DFT results

[HSE06 ΔSCF on r2SCAN+rVV10 geometries] hydroxylated monoclinic ZrO2(-111), with 4.5 bridging OH per nm², surface Zr atom (bonded to 6 O, and to N of the adsorbate; 1.6 Å below the adsorbate-free surface's top heavy atom) beside intact adsorbed N2H4, coverage 0.75 per nm² (remark: its lab check passed, but had no case like this; its calibration, in a metal, may not carry over; less sure for a transition metal in a compound): EB(Zr 3d5/2) (adsorbate-free surface E_vac = 0, calibrated to one experimental line) = 185.85 eV